crystal	space group	system	theory	remark	electron band mass [m_0]	measured
ordered W<sub>0.25</sub>Mo<sub>0.75</sub>O<sub>3</sub>	Pm	biaxial ε<sub>∥</sub> = +3%, (001) plane	PBE	-	1.35	-
BaAl<sub>2</sub>ZrO<sub>6</sub>	P4/mmm	-	SCAN	-	0.67	-
Cd2ZnSSe2	I-4m2	-	r2SCAN	-	0.12	-
ordered Ga<sub>0.5</sub>Al<sub>0.5</sub>N	P3m1	biaxial ε<sub>∥</sub> = +1%, (0001) plane	PBEsol	-	0.23	-
InGaSe2	P-3m1	-	LDA	-	0.07	-
HfPN<sub>3</sub>	Amm2	-	vdW-DF-cx	-	0.50	-
Ge2Si3	Cm	at 2 GPa	GFN1-xTB (tight binding)	doubtful	0.32	-
ordered Cd<sub>0.5</sub>Zn<sub>0.5</sub>S	P3m1	-	vdW-DF-C09	-	0.14	-
GaAl<sub>5</sub>P<sub>6</sub>	Cm	-	optB88-vdW	doubtful	0.34	-
ordered Si<sub>0.5</sub>Ge<sub>0.5</sub>	Cm	-	rVV10	doubtful	0.26	-
LaNbO4	I41/a	+1.5% biaxial strain in the (001) plane, other dimensions held	PBE	doubtful	3.76	-
Li2TiO3	C2/c	-1.6% biaxial strain in the (001) plane	PBE	-	1.00	-
SiO2	Pna21	+1.5% uniaxial strain along [001]	PW91	-	0.76	SiO2 (amorphous): electron mass = 0.5 m_e (film, tunnelling effective mass, thermally grown thin oxide, Fowler-Nordheim tunnelling)
TaNbO<sub>5</sub>	I4mm	external pressure of 6 GPa	WC	-	0.37	-
Mg<sub>5</sub>HgSe<sub>2</sub>Te<sub>4</sub>	P3m1	-	PBE	-	0.11	-
BaCaTi<sub>2</sub>O<sub>6</sub>	P4/mmm	under uniaxial strain of +2% in the [001] direction	PBE	-	0.60	-